DFT results

| crystal | symmetry | functional | result |
|---|---|---|---|
| La₂Rh₄Ge₃As | P-4m2 | r2SCAN | Rh–As nearest-neighbor distance 2.48 Å; Rh–Ge nearest-neighbor distance 2.48 Å; La–Ge nearest-neighbor distance 3.23 Å |
| HfZrFeRh | F-43m | r2SCAN | Hf–Rh nearest-neighbor distance 2.80 Å; Zr–Fe nearest-neighbor distance 2.80 Å |
| SrCa₅S₆ | C2/m | r2SCAN | Ca–S nearest-neighbor distance 2.81 Å; Sr–S nearest-neighbor distance 2.94 Å |
| ScFe₂Si₂ | I4/mmm | r2SCAN | shortest Si–Si distance 2.30 Å; Fe–Si nearest-neighbor distance 2.36 Å; Sc–Si nearest-neighbor distance 2.86 Å |
| CuGe₂SiAs₄ | Fmm2 | r2SCAN | Cu–As nearest-neighbor distance 2.36 Å; Si–As nearest-neighbor distance 2.37 Å; Ge–As nearest-neighbor distance 2.48 Å |
| Tl₂MgNpS₄ | P2/m | r2SCAN+rVV10 | Mg–S nearest-neighbor distance 2.65 Å; Np–S nearest-neighbor distance 2.65 Å; Tl–S nearest-neighbor distance 3.18 Å |
| CuUF₆ | P-1 | r2SCAN+U | Cu–F nearest-neighbor distance 1.93 Å; U–F nearest-neighbor distance 2.11 Å |
| CuHgZrI6 | Cm | r2SCAN+rVV10 | Cu–I nearest-neighbor distance 2.57 Å; Cu–Hg nearest-neighbor distance 2.78 Å; Zr–I nearest-neighbor distance 2.83 Å |
| C₂₆H₃₀N₄O₉ | C2 | r2SCAN+rVV10 | H–O nearest-neighbor distance 0.97 Å; C–H nearest-neighbor distance 1.08 Å; C–O nearest-neighbor distance 1.23 Å; O–N nearest-neighbor distance 1.23 Å; C–N nearest-neighbor distance 1.35 Å; shortest C–C distance 1.38 Å |
| Rb₄Mn₃Cl₁₀ | I4/mmm | r2SCAN+U+rVV10 | Mn–Cl nearest-neighbor distance 2.49 Å; Rb–Cl nearest-neighbor distance 3.23 Å |
| Ba₂Pd₃GaSn₄ | P-4m2 | r2SCAN | Pd–Sn nearest-neighbor distance 2.72 Å; Ga–Sn nearest-neighbor distance 2.78 Å; Ba–Sn nearest-neighbor distance 3.58 Å |
| RbCuTiS₃ | P2₁/m | r2SCAN | Cu–S nearest-neighbor distance 2.25 Å; Ti–S nearest-neighbor distance 2.38 Å; Rb–S nearest-neighbor distance 3.29 Å |
| CsInVBr₆ | P312 | r2SCAN+U+rVV10 | V–Br nearest-neighbor distance 2.64 Å; In–Br nearest-neighbor distance 2.69 Å; Cs–Br nearest-neighbor distance 3.56 Å |
| SrHfZr₂N₄ | R3m | r2SCAN | Hf–N nearest-neighbor distance 2.20 Å; Zr–N nearest-neighbor distance 2.23 Å; Sr–N nearest-neighbor distance 2.60 Å |
| SrCa₂PuSe₄ | P2/m | r2SCAN+rVV10 | Ca–Se nearest-neighbor distance 2.94 Å; Pu–Se nearest-neighbor distance 3.01 Å; Sr–Se nearest-neighbor distance 3.06 Å |
| W13Mn3 | Amm2 | r2SCAN | W–Mn nearest-neighbor distance 2.68 Å |
| Sc3HfCu2 | P4/mmm | r2SCAN | Sc–Cu nearest-neighbor distance 2.79 Å; Sc–Hf nearest-neighbor distance 3.20 Å |
| ScTaCoRu | P4mm | r2SCAN | Ta–Co nearest-neighbor distance 2.65 Å; Ta–Ru nearest-neighbor distance 2.68 Å; Sc–Co nearest-neighbor distance 2.78 Å |
| NdGeSi | Imma | r2SCAN | shortest Si–Si distance 2.37 Å; Ge–Si nearest-neighbor distance 2.50 Å; Nd–Ge nearest-neighbor distance 3.17 Å |
| CsPu₂F₈ | C2/m | r2SCAN+U | Pu–F nearest-neighbor distance 2.29 Å; Cs–F nearest-neighbor distance 3.00 Å |
| RbNa2B6O10Br | Pnma | r2SCAN | B–O nearest-neighbor distance 1.35 Å; Na–O nearest-neighbor distance 2.29 Å; Rb–O nearest-neighbor distance 3.00 Å; Na–Br nearest-neighbor distance 3.09 Å |
| Y₄PtAsS₂ | P2/m | r2SCAN | Y–Pt nearest-neighbor distance 2.82 Å; Y–S nearest-neighbor distance 2.83 Å; Y–As nearest-neighbor distance 2.85 Å |
| Sr₂CoGa₃ | P6₃/mmc | r2SCAN | Co–Ga nearest-neighbor distance 2.62 Å; Sr–Ga nearest-neighbor distance 3.19 Å |
| BaYZn₃CoO₇ | Cmc2₁ | r2SCAN+U | Co–O nearest-neighbor distance 1.84 Å; Zn–O nearest-neighbor distance 1.92 Å; Y–O nearest-neighbor distance 2.22 Å; Ba–O nearest-neighbor distance 2.86 Å |